First-principles data

## the gas-phase dissociation NbF4(OtBu) → NbF4 + OtBu
PBE0-D3(BJ)//ωB97X-D3(BJ) results
remark: not checked against measurements
bond dissociation energy at 0 K: 3.97 eV

## an interstitial N2 molecule in amorphous In-Zn oxide (In:Zn = 1:2)
HSE06 (relaxed in HSE06) results
remark: a learned potential made the glass; not checked against measurements; a lower hop is often missed; one hop doesn't show how mobile it is
standard deviation over sites beside voids of the lowest single-hop barrier (charge 0, N2 moves to another place): 0.74 eV

## HfZrO4 (Pc), Al on Zr's site next to interstitial H, net spin 0 μB at charge 0 and 1 μB at charge -1
r2SCAN results
remark: one charge is never the lowest (negative U); one charge would lose its carrier to a band; such energies were too low in their lab check
vertical photoionization energy (electron release from charge -1): 0.91 eV

## NH2/H-terminated GaN(10-10) (one NH2 on each surface Ga, one H on each surface N), band of the N-H stretch of weakly hydrogen-bonded NH bonded to Ga and Si (one mode per cell) at the reacting site after the step N-H* + SiMe3(NMe2) → N-SiMe3* + HNMe2, 1.0 nm² surface cell
PBEsol results
remark: another conformer than in r2SCAN+rVV10; the product may have lower forms
harmonic wavenumber: 3275 cm-1

## amorphous InGaZnO_x (In/Ga/Zn molar ratio 2/3/1), O atom (bonded to 2 In and 2 Ga; 2.71 Å from the defect) at an O vacancy holding two H (charge 0; as two H on metals; the missing O was bonded to 2 In and 2 Ga; nearest metals Ga at 2.2 Å, In at 2.3 Å, In at 2.4 Å, Ga at 2.5 Å and In at 3.4 Å)
HSE06 on r²SCAN geometries results
remark: such values missed their lab check; a learned potential made the glass; the sign means little, as η is near 1
quadrupole coupling C_Q of ¹⁷O: -2.87 MHz

## fluorinated β-Ga2O3(010) with 11.6 F/nm², ligand transfer F* + Ga(NMe2)3 → NMe2* + GaF(NMe2)2, which hands NMe2 to a top Ga atom (originally bonded to 3 F and 2 O), 1.37 nm² supercell
r²SCAN+rVV10 results
remark: the surface is metastable, as it has a lower form
N-Ga distance at the transition state (a bond that the reaction forms): 1.92 Å
Ga-F distance at the transition state (a bond that the reaction forms): 1.86 Å
Ga-N distance at the transition state (a bond that the reaction breaks): 2.82 Å
F-Ga distance at the transition state (a bond that the reaction breaks, shorter of two): 1.87 Å
F-Ga distance at the transition state (a bond that the reaction breaks, longer of two): 4.10 Å
lower bound on the transition state's imaginary frequency: 89 cm-1

## substitutional Mg on the Mo site in freestanding 2H-MoSe2 monolayer
r²SCAN+rVV10+SOC results
remark: such values missed their lab check
transition level above valence band (+1/0): -0.13 eV
transition level below conduction band (+1/0): 1.59 eV
transition level relative to the vacuum level (+1/0): -5.61 eV
transition level above valence band (0/-1): 0.61 eV
transition level below conduction band (0/-1): 0.85 eV
transition level relative to the vacuum level (0/-1): -4.87 eV

## diamond cubic Si (Fd-3m), Ga on Si's site next to interstitial Cr, charge +1, spin 2, about Cs symmetry, nucleus: Cr with 1 Ga at 2.46 Å and 9 Si at 2.52 to 2.82 Å, part of the defect and with the most spin
r²SCAN on HSE06 geometries results
remark: not checked against measurements
quadrupole coupling eQVzz/h of ⁵³Cr: 11.4 MHz

## Al2Se2Te monolayer, α-In2Se3 structure, selenium-aluminum-tellurium-aluminum-selenium from the bottom, lowest structure found in 1×2 supercell search, polar lattice, SG C2
r²SCAN+rVV10 results
remark: not checked against measurements; the gap closes away from the polar form, so it's sensitive to the k-mesh; only roughly relaxed, and may have returned to the polar or another known form
energy relative to the polar form: 36.00 meV per 5-atom cell

## diffusion of the pair of substitutional Sb and a vacancy on Si sites along the (103)[010] symmetric tilt grain boundary in C11b WSi2
PBEsol results
remark: not checked against measurements
migration barrier (along [010]): 1.64 eV
migration barrier (along [-301]): 2.39 eV
migration barrier in the easiest direction minus the bulk's: 0.58 eV
migration barrier in the easiest direction minus the bulk's, plus the segregation energy: -0.49 eV

## Ga vacancy with added 3 H near the interface of SiO2 on the polar faces of GaN, 3.3 Å from the SiO2/Ga-face GaN(0001) interface (interface 1), on the GaN side
HISS results
remark: one site in one model; not checked against measurements
binding energy (positive if bound) relative to 3 free H atoms (charge 0 before and after): 14.15 eV
binding energy (positive if bound) relative to 3 free H atoms (Fermi level at mid-gap of GaN): 13.63 eV
binding energy (positive if bound) relative to 3 free H atoms (Fermi level at the CBM of GaN): 8.31 eV

## Ca+Sn co-substituted AlN in the zinc blende structure (cation site fractions: Ca 4.17%, Sn 4.17%), zero stress, one Al44Ca2Sn2N48 special quasirandom structure (SQS)
r²SCAN+rVV10 results
volume per cation site: 21.63 Å³